crystal & space group & system & theory & remark & result \\
\hline
H3PO4 attack on a Si(CH3)2(NH2)-NHSiH3 cluster representing SiCN with Si–N bond rupture in aqueous medium & - & 3 added explicit waters, c(etchant) = 1 mol/L, along the associative path & LC-ωPBE-D3(BJ)/SMD//B3LYP-D4 & this method missed its lab check; the change with temperature is unreliable; ωB97M-V's Si-N barriers are far below those from measured etch rates & log10 of the per-bond transition state theory rate in s⁻¹ at 80 °C in 1 M etchant 8.2; log10 of the per-bond transition state theory rate in s⁻¹ at 160 °C in 1 M etchant 8.2 \\
isolated Rb⁰–Ag⁰ atom pair & - & for the lowest-energy unrestricted determinant found & scalar-relativistic r2SCAN & - & expectation value of the S² operator with the atoms 2.2 Å apart 0.00; expectation value of the S² operator with the atoms 2.4 Å apart 0.00; expectation value of the S² operator with the atoms 2.6 Å apart 0.00 \\
sinoite (disilicon dinitride oxide) & - & defect pair of a vacancy on the oxygen sublattice and substitutional aluminum on the silicon site (VO–AlSi), charge -1, atom: Al with 3 N at 1.85 to 1.87 Å, part of the defect & r2SCAN ΔSCF & such values missed their lab check, which had only other elements & Al 2p core-level binding energy shift relative to substitutional Al on the Si site in charge state -1 0.10 eV; initial-state component of the Al 2p XPS chemical shift, referenced to aluminum substituting for silicon in the -1 charge state 0.53 eV; core-hole screening contribution to the Al 2p binding-energy shift with respect to substitutional Al_Si with charge -1 -0.43 eV \\
HNEtMe adsorbed on bare TiN(100) & - & molecular adsorption, coverage 0.86 nm⁻² & r2SCAN+rVV10 & - & surface deformation energy 0.09 eV; ΔE_def of the adsorbate 0.09 eV; adsorbate-surface interaction energy E_int at the adsorbed geometry -1.35 eV; ΔE_c,nl on adsorption (nonlocal dispersion term) -0.41 eV \\
Ni interstitial in a-Si3N4 & - & charge state q = 0, arithmetic mean over cells & r2SCAN & a learned potential made the glass; charge or spin leaves the guest in some cells & QTAIM charge of Ni at the transition state of migration 0.07 e; net spin moment at the transition state of migration 0.5 μB; nearest-neighbour distance of Ni at the migration saddle point 1.88 Å; strain energy of the glass at the transition state of migration 1.82 eV \\
gaseous RhCp(CO)(N2)⁺ & - & cation of: carbonyl(cyclopentadienyl)(dinitrogen)rhodium & ωB97M-V//ωB97X-D3(BJ) & - & ground-state 2S + 1 value 2 \\
hydroxylated m-HfO2(-111) with terminal and bridging OH coverages of 2.3 and 2.3 nm⁻² & - & surface O atom (bonded to 2 H and Hf; donating an H bond to O; 0.1 Å above the adsorbate-free surface's top heavy atom) beside intact adsorbed AlEt3, surface coverage 0.76 nm⁻² & r2SCAN on r2SCAN+rVV10 geometries & a bond of the surface opens & Q_Bader of O (ground state) -1.32 e; Bader charge on O in the core-hole state, including the charge of the hole -0.95 e \\
vanadium disilicide & P6_222, no. 180 & freestanding 0.21 nm thick membrane with (0001) surface orientation, made, 1 monolayer & PBEsol on rescaled r2SCAN geometries & - & density of states at the Fermi level 1.23 states/(eV atom) \\
moly disilicide & I4/mmm, no. 139 & substitutional ruthenium on the silicon site (RuSi) & r2SCAN & not checked against measurements & relative formation energy of Ru (most stable site = 0) under extreme Mo-rich conditions, at which a native defect forms at no energy cost 0.00 eV; relative formation energy of Ru (most stable site = 0) under extreme Si-rich conditions, at which a native defect forms at no energy cost 8.30 eV; formation energy relative to the most stable Ru site, at the midpoint of the chemical potential range 3.87 eV \\
SiHOC(CH3)(CHC(CH3)(O))* → acac* + SiH* on Ni(111) & - & acac: acetylacetonate & harmonic transition-state theory on r2SCAN+rVV10//rev-vdW-DF2 & the same calculation in rev-vdW-DF2 missed its lab check on barriers & log10 of the forward rate coefficient in s⁻¹ at 200 °C 5.5; log10 of the forward rate coefficient in s⁻¹ at 300 °C 6.8; log10 of the forward rate coefficient in s⁻¹ at 400 °C 7.8; log10 of the reverse rate coefficient in s⁻¹ per surface site at 300 °C, for unit coverages of the reacting species 9.4 \\
CH2CHOH adsorbed on the Pt (111) facet & - & - & rev-vdW-DF2 & this method missed its lab check on binding energies & harmonic ΔG_ads at 200 °C, 10 Pa -0.19 eV; harmonic ΔG_ads at 300 °C, 10 Pa 0.07 eV; harmonic ΔG_ads at 400 °C, 10 Pa 0.34 eV \\
Si40O40N18C10H14 model of amorphous SiOCN with 11 at.% hydrogen & - & one H2O molecule, at one cell's bottleneck, in a ring of 9 Si, 2 C, 2 N and 5 O atoms, centred 2.24 Å from the nearest atom of the undisturbed glass, closest contact O to H 2.26 Å & transition-state theory on r2SCAN+rVV10 & not checked against measurements; the glass is a bond-switching model; may hold only below about 10^1 Pa; for the intact gas, which may also react with the glass; uncertain by an order of magnitude or more; a real film may be far more permeable & log₁₀ gas permeability in mol·m/(m²·s·Pa), that cell, dilute limit, 25 °C -16.8 \\
organosilicate glass (SiCOH) with CH3/Si = 1/3 (Si30C10O55H30 model) & - & one H2O molecule, site of lowest insertion energy in one supercell, nearest atom of the unperturbed glass 2.59 Å from its center, tightest contact H–O 2.01 Å, thermal motion neglected & r2SCAN+rVV10 & the glass is a bond-switching model & maximum guest harmonic frequency in the frozen-host approximation 3820 cm⁻¹; guest harm. vib. freq. (2nd highest, glass fixed) 3700 cm⁻¹; 3rd highest harmonic eigenfrequency of the guest with the glass immobilised 1620 cm⁻¹; harmonic wavenumber ν̃ of the 4th highest guest mode in a rigid glass matrix 490 cm⁻¹; harmonic wavenumber ν̃ of the 5th highest guest mode in a rigid glass matrix 340 cm⁻¹; harmonic wavenumber ν̃ of the 6th highest guest mode in a rigid glass matrix 280 cm⁻¹ \\
silicon (100) surface, initially bare with p(2×2) buckled dimers, with 6.8 × 10¹⁴ H atoms/cm² adsorbed & - & in-plane supercell area: 1.18 nm2 & r2SCAN+rVV10 & from a provisional projection & average back-bond ICOHP to Si before surface modification (bonds that stay intact, surface Si that receives 1 added H) -5.59 eV; final-state average ICOHP of the unbroken back bonds to Si of surface Si atoms having 1 added H neighbours -5.35 eV \\
one Cu atom on a perfect InSe monolayer without a substrate & - & adsorption configuration, supercell of 64 atoms excluding the adatom & HSE06+rVV10 on r2SCAN+rVV10 geometries & the spin state depends on the k-mesh & HOMO energy relative to the vacuum level on the atom's side -4.30 eV; energy of the lowest unoccupied state referenced to the atom-side vacuum level -4.14 eV \\
gas-phase reaction InEt2(hmds) + H2O → InEt(hmds)(OH) + C2H6 & - & hmds: bis(trimethylsilyl)amido & r2SCAN-D4//PBE0-D3(BJ) & not checked against measurements & ΔrH(298 K) -68.6 kJ/mol \\
pristine InP(110) surface & - & reaction Hf(NMe2)4 → Hf(NMe2)3* + NMe2* (dissociative adsorption), 1.47 nm² simulation cell & r2SCAN+rVV10 & - & zero-point energy correction to the adsorption energy before reaction 0.04 eV; zero-point energy correction to the reaction energy from the separated reactants to the product 0.01 eV \\
Pd2Be & I4/mmm & - & r2SCAN + SOC & not checked against measurements & G/A (ballistic) across (001) 0.751 ×10¹⁵ S/m²; G/A (ballistic) across (100) 0.849 ×10¹⁵ S/m²; G/A (ballistic) across (110) 0.842 ×10¹⁵ S/m²; G/A (ballistic) across (101) 0.826 ×10¹⁵ S/m²; G/A (ballistic) across (111) 0.845 ×10¹⁵ S/m²; ballistic conductance per area, mean over all planes 0.820 ×10¹⁵ S/m² \\
α-cristobalite SiO2(101) with a single-silanol density of 4.9 nm⁻² & - & band of the O-H stretch of hydrogen-bonded OH bonded to Si (the higher in wavenumber of 2 such; one mode per cell) at the reacting site after the step O-H* + HfCp(NMe2)3 → O-Hf(C5H5)(NMe2)2* + HNMe2, slab model with a cell area of 1.6 nm² & PBEsol & not checked against measurements; the product may have lower forms & IR band intensity per simulation cell (electric field along the surface normal) 22 km/mol \\
gaseous ScCl2 & - & name: scandium dichloride & binary-encounter-Bethe (BEB) theory on Hartree-Fock orbitals with an ωB97M-V threshold & not checked against measurements; Hartree-Fock's electronic state may differ from DFT's & maximum total electron ionization cross section σ_max 10.3 Å²; electron kinetic energy at the ionisation cross-section peak (E_peak) 67 eV \\
amorphous mixed oxide of indium, gallium and zinc in the atomic proportions 3:1:2 & - & O atom (bonded to 3 In and 1 Ga at 1.90 to 2.38 Å), pristine structure from quench run 2 & HSE06 on r2SCAN geometries & such values missed their lab check; a learned potential made the glass; the sign means little, as η is near 1 & ¹⁷O QCC (C_Q) -3.40 MHz \\
gaseous TiF(OH)3 & - & name: fluorotrihydroxotitanium & binary-encounter-Bethe (BEB) theory on Hartree-Fock orbitals with an ωB97M-V threshold & not checked against measurements; Hartree-Fock's electronic state may differ from DFT's & total electron-impact ionization cross section at 200 eV 7.95 Å²; total electron-impact ionization cross section at 500 eV 5.13 Å²; total electron-impact ionization cross section at 1000 eV 3.23 Å² \\
breaking of the silicon-silicon bond in SiH2(SiH3)-SiH3 (a molecular model of silicon) by the F⁻ ion in water & - & 3 added explicit waters, c(etchant) = 1 mol/L, along the associative path & DLPNO-CCSD(T)/CBS//B3LYP-D4 plus ωB97M-V/SMD solvation & this method missed its lab check; rough, as its top isn't a saddle & Gibbs energy of activation at 25 °C taken as the largest increase from the reactants or any preceding minimum 110.4 kJ/mol; log10 of the per-bond transition state theory rate in s⁻¹ at 25 °C in 1 M etchant -6.5 \\
ferroelectric o-phase (Pca21) Hf0.5Zr0.5O2 (001) layer between two grounded Ti-terminated TiN (111) contacts & - & 8 cation planes thick, ordered alloy, rock-salt TiN strained to fit the film, abrupt single-domain model, polarization counted from cubic fluorite, with 1/2 O removed for each outermost cation at its top interface, polarized toward the top interface & r2SCAN+rVV10 & not checked against measurements; the film became distorted at an interface; the reference film became distorted at an interface; includes any change in the interface's reconstruction & uncorrected oxygen removal energy at the stoichiometric interface with respect to O2 at 0 K 5.69 eV per O removed \\